crystal, space group, case, method, remark, result
MgZnO2, R-3m, Zn on Mg's site, r2SCAN with HSE06 band edges, -, (+/0) donor level above the valence band 0.59 eV; (+/0) donor level below the conduction band 3.88 eV
DyAlO3, Pnma, "(001) surface, ending in 2 O over O, from the bulk band edges", HSE06 hybrid DFT, 4f levels left out, ionization energy 7.6 eV
monoclinic SrGa2O4 (strontium gallate), P21, hydrogen interstitial defect (H_i), r2SCAN with HSE06 band edges, -, (+/-) transition level above the valence band 3.97 eV; (+/-) transition level below the conduction band 0.84 eV
Ba3Cu2O5, Immm, "(001) surface, ending in BaO over CuO", r2SCAN meta-GGA, -, specific surface energy 0.4 J m-2